compound & case & method & remark & relative energy of the identically strained bulk counterpart (unstrained monoclinic P21/c bulk taken as zero) [meV per cation] \\
\hline
free-standing (001) slab of tetragonal (P42/nmc) Hf₀.₅Zr₀.₅O₂ with 6 cation layers & indexed on a 3.6 × 3.6 × 5.2 Å cell, Hf and Zr in alternate planes, at +1.5% biaxial strain, bare & r²SCAN+rVV10 & not checked against measurements & 122.5 \\